DFT results

compound & system & theory & remark & solute segregation energy to the energetically preferred site from a substitutional site in bulk WSi$_2$ (negative if bound) [eV] \\
\hline
Ti replacing W at the (211) twin in C11b-structured WSi$_2$ & one solute atom per 0.85 nm² & r2SCAN & not checked against measurements & -0.49 \\